When NiBaS3 (P6_3/mmc) is calculated with HSE06, the atomic volume is 22 Å^3/atom.